At the DFT-HSE06 level, interstitial H in non-crystalline InGaZnO4 (remark: a learned potential made the glass; not checked against measurements; only 19 of 64 sites gave a value; in r2SCAN it would probably ionise first at some sites; a larger cell would probably lower r2SCAN's barrier at most sites) shows a standard deviation over sites of the lowest single-hop barrier (charge -1, from H on metal to a hydroxyl) of 0.39 eV. According to harmonic transition-state theory on optB88-vdW//rev-vdW-DF2, the reaction cyclo[C(C)CCHCHCHCH]* + O* → cyclo[C(C)CCCHCHCH]* + OH* on Ru(10-15) (remark: the same calculation in rev-vdW-DF2 missed its lab check on barriers) has a log10 of the forward rate constant in s⁻¹ (200 °C, per site at unit coverages) of -4.9, a log10 of the forward rate constant in s⁻¹ (300 °C, per site at unit coverages) of -1.8, a log10 of the forward rate constant in s⁻¹ (400 °C, per site at unit coverages) of 0.4 and a log10 of the backward rate constant in s⁻¹ (300 °C, per site at unit coverages) of 4.3. At the PBEsol ΔSCF on r2SCAN+rVV10 geometries level, a Br atom (bonded to H, and to Rh of the surface) of intact adsorbed HBr on bare Rh(111) (coverage 1.01 per nm²) (remark: not checked against measurements; at best metastable, as a reacted form is lower) shows a core-level Br 3d5/2 binding-energy shift (relative to Br bonded to H in gaseous HBr, after adding the adsorbate-free surface's work function) of -1.64 eV. At the transition-state theory on r2SCAN+rVV10 level, H2 adsorbed on amorphous SiO2 with 4.1 OH per nm², carrying the product of O-H* + Ru(EtCp)(dmpd) → O-Ru(EtCp)* + Hdmpd (1.45 nm² cell) (remark: not checked against measurements; one patch of a glass that a learned potential made; the precursor's own reaction is doubtful; the slab has a lower form) shows a Arrhenius activation energy of molecular desorption (250 °C) of 0.33 eV, a log10 of the prefactor of molecular desorption in s⁻¹ (250 °C) of 15.3, a log10 of the rate constant of molecular desorption in s⁻¹ (150 °C) of 11.4, a log10 of the rate constant of molecular desorption in s⁻¹ (250 °C) of 12.1, a log10 of the rate constant of molecular desorption in s⁻¹ (350 °C) of 12.6 and a log10 of the rate constant of molecular desorption in s⁻¹ (450 °C) of 13.0. At the r2SCAN on HSE06 geometries level, Al on Hf's site next to interstitial H in monoclinic HfO2 [P21/c] (charge -1, spin 1/2, about C1 symmetry) (remark: this charge is never the stable one) shows a net spin on all the Al atoms of 0.00 electrons, a net spin on all the H atoms of 0.01 electrons, a net spin on all the Hf atoms of 0.64 electrons and a net spin on all the O atoms of 0.35 electrons. According to PW6B95-D3(BJ)//ωB97X-D3(BJ), the exchange reaction MoI4(g) + Si2H6(g) → MoHI3(g) + SiH3SiH2I(g) (remark: not checked against measurements) has a reaction enthalpy at 298 K of 58.0 kJ/mol.